{"compound": "V3MnO6", "space_group": "P1, no. 1", "method": "r2SCAN+U", "formation energy [eV/atom]": -2.40}
{"compound": "YEuON", "space_group": "P4/mmm, no. 123", "method": "r2SCAN", "bulk elastic modulus [GPa]": 133}
{"compound": "TlFe2S3", "space_group": "Cmcm", "method": "PBE", "magnetic moment per atom [μ_B/atom]": 0.00}
{"compound": "Ca2EuPt3P3", "space_group": "P-62m", "method": "r2SCAN+rVV10", "shear modulus G [GPa]": 42, "elastic modulus (E) [GPa]": 111}
{"compound": "WMoN2", "space_group": "P63/mmc", "system": "no spin", "method": "r2SCAN", "calculated energy band gap [eV]": 0.00}
{"compound": "PtNiV", "space_group": "Imm2, no. 44", "method": "r2SCAN", "bulk elastic modulus [GPa]": 255}
{"compound": "SnMnLaF", "space_group": "P4/nmm, no. 129", "method": "r2SCAN+rVV10", "max. atomic moment [μ_B]": 4.05, "magnetic polarization J [T]": 0.00, "unsigned degree of spin polarisation at EF [%]": 0.0, "energy advantage of parallel spin alignment over the best alternative arrangement [meV per magnetic atom]": -220}
{"compound": "Na2OHI", "space_group": "C2/m, no. 12", "method": "PBE", "formation energy [eV/atom]": -1.28}